According to r2SCAN+rVV10, tetragonal lanthanum selenide (LaSe2) (P4/nmm) has an average partial charge on lanthanum by Bader partitioning of 1.83 e and an average partial charge on selenium by Bader partitioning of -0.91 e.
At the DFT-r2SCAN level, MnP-type MoAs (Pnma) shows an average partial charge on molybdenum by Bader partitioning of 0.71 e and an average partial charge on arsenic by Bader partitioning of -0.71 e.
According to DFT-r2SCAN, orthorhombic Sr-Ga-Sn compound Sr3Ga4Sn4 (Immm) has an average partial charge on strontium by Bader partitioning of 1.39 e, an average partial charge on gallium by Bader partitioning of -0.42 e and an average partial charge on tin by Bader partitioning of -0.63 e.
At the r2SCAN+rVV10 level, Ca4Pd3Sb8 (P-4m2) shows an average partial charge on calcium by Bader partitioning of 1.39 e, an average partial charge on palladium by Bader partitioning of -0.69 e and an average partial charge on antimony by Bader partitioning of -0.44 e.
At the DFT-r2SCAN level, orthorhombic lutetium manganese silicide (LuMnSi) (Pnma) shows an average partial charge on lutetium by Bader partitioning of 1.52 e, an average partial charge on manganese by Bader partitioning of 0.12 e and an average partial charge on silicon by Bader partitioning of -1.63 e.
At the DFT-r2SCAN level, orthorhombic bismuth fluoride (BiF3) (Cmcm) shows an average partial charge on bismuth by Bader partitioning of 2.30 e and an average partial charge on fluorine by Bader partitioning of -0.77 e.
At the DFT-r2SCAN level, Ba3Pd9Sn2 (Immm) shows an average partial charge on barium by Bader partitioning of 1.29 e, an average partial charge on palladium by Bader partitioning of -0.51 e and an average partial charge on tin by Bader partitioning of 0.38 e.
According to r2SCAN+rVV10, monoclinic lanthanum magnesium telluride (La4MgTe7) (Cm) has an average partial charge on lanthanum by Bader partitioning of 1.73 e, an average partial charge on magnesium by Bader partitioning of 1.65 e and an average partial charge on tellurium by Bader partitioning of -1.23 e.
According to DFT-r2SCAN, Sr3YRhO6 (R-3c) has an average partial charge on strontium by Bader partitioning of 1.58 e, an average partial charge on yttrium by Bader partitioning of 2.09 e, an average partial charge on rhodium by Bader partitioning of 1.18 e and an average partial charge on oxygen by Bader partitioning of -1.34 e.
At the DFT-r2SCAN level, monoclinic magnesium platinum boride (MgPt3B) (C2) shows an average partial charge on magnesium by Bader partitioning of 1.66 e, an average partial charge on platinum by Bader partitioning of -0.67 e and an average partial charge on boron by Bader partitioning of 0.35 e.
According to DFT-r2SCAN, La3Co2Si3 (P21/m) has an average partial charge on lanthanum by Bader partitioning of 1.29 e, an average partial charge on cobalt by Bader partitioning of -0.71 e and an average partial charge on silicon by Bader partitioning of -0.81 e.
At the r2SCAN+rVV10 level, telluronevskite (Bi3TeSe2) shows an average partial charge on bismuth by Bader partitioning of 0.68 e, an average partial charge on tellurium by Bader partitioning of -0.44 e and an average partial charge on selenium by Bader partitioning of -0.80 e.
According to DFT-r2SCAN, orthorhombic Fe-Rh-Pt compound Fe5RhPt4 (Pmmm) has an average partial charge on iron by Bader partitioning of 0.79 e, an average partial charge on rhodium by Bader partitioning of -0.57 e and an average partial charge on platinum by Bader partitioning of -0.85 e.
According to r2SCAN+U, rhombohedral Li2MnGeCl6 (R3) has an average partial charge on lithium by Bader partitioning of 0.92 e, an average partial charge on manganese by Bader partitioning of 1.47 e, an average partial charge on germanium by Bader partitioning of 1.20 e and an average partial charge on chlorine by Bader partitioning of -0.75 e.
According to DFT-r2SCAN, trigonal lithium actinium plutonium oxide (LiAcPuO6) (P312) has an average partial charge on lithium by Bader partitioning of 0.91 e, an average partial charge on actinium by Bader partitioning of 2.42 e, an average partial charge on plutonium by Bader partitioning of 2.82 e and an average partial charge on oxygen by Bader partitioning of -1.02 e.
According to r2SCAN+U, MgMnF6 (P-31c) has an average partial charge on magnesium by Bader partitioning of 1.81 e, an average partial charge on manganese by Bader partitioning of 2.31 e and an average partial charge on fluorine by Bader partitioning of -0.69 e.
According to DFT-r2SCAN, KSeO2Cl (P21/m) has an average partial charge on potassium by Bader partitioning of 0.90 e, an average partial charge on selenium by Bader partitioning of 1.85 e, an average partial charge on chlorine by Bader partitioning of -0.59 e and an average partial charge on oxygen by Bader partitioning of -1.08 e.
At the r2SCAN+rVV10 level, Y3SnSe2 (Immm) shows an average partial charge on yttrium by Bader partitioning of 1.71 e, an average partial charge on tin by Bader partitioning of -2.01 e and an average partial charge on selenium by Bader partitioning of -1.57 e.
At the r2SCAN+rVV10 level, tetragonal cesium gallium iodide (Cs4GaI5) (I4) shows an average partial charge on cesium by Bader partitioning of 0.81 e, an average partial charge on gallium by Bader partitioning of 0.56 e and an average partial charge on iodine by Bader partitioning of -0.76 e.
According to r2SCAN+rVV10, hexagonal calcium lead bromide (Ca3PbBr8) (P63mc) has an average partial charge on calcium by Bader partitioning of 1.56 e, an average partial charge on lead by Bader partitioning of 1.22 e and an average partial charge on bromine by Bader partitioning of -0.74 e.
At the r2SCAN+rVV10 level, orthorhombic barium iron protactinium sulfide (Ba2FePaS5) (Cmc21) shows an average partial charge on barium by Bader partitioning of 1.48 e, an average partial charge on iron by Bader partitioning of 0.86 e, an average partial charge on protactinium by Bader partitioning of 2.19 e and an average partial charge on sulfur by Bader partitioning of -1.20 e.
At the DFT-r2SCAN level, orthorhombic Hf-Zn-In compound Hf2Zn3In3 (Pmmm) shows an average partial charge on hafnium by Bader partitioning of 1.24 e, an average partial charge on zinc by Bader partitioning of -0.40 e and an average partial charge on indium by Bader partitioning of -0.43 e.
At the DFT-r2SCAN level, L21 Zr2TiAl shows an average partial charge on zirconium by Bader partitioning of 0.60 e, an average partial charge on titanium by Bader partitioning of 0.15 e and an average partial charge on aluminum by Bader partitioning of -1.36 e.
At the r2SCAN+rVV10 level, monoclinic cesium beryllium gallium chloride (CsBe2GaCl6) (C2/c) shows an average partial charge on cesium by Bader partitioning of 0.89 e, an average partial charge on beryllium by Bader partitioning of 1.72 e, an average partial charge on gallium by Bader partitioning of 0.79 e and an average partial charge on chlorine by Bader partitioning of -0.85 e.